Simulation summary

rock salt scandium nitride [Fm-3m], (001)-oriented surface, film thickness 6.8 Å; r2SCAN+D3(BJ)-ATM; electron affinity (EA): 3.08 eV